DFT results

- Mo₂CoPt₅ in Amm2: PBEsol+DMFT maximum dynamically screened moment of a d shell in the paramagnetic state 0.876 Bohr magnetons, maximum equal-time d-shell moment 1.810 Bohr magnetons, m*/m_band 1.592
- LiNa₃I₄ in I4̄2m: PBEsol total (electronic + ionic) dielectric constant 4.5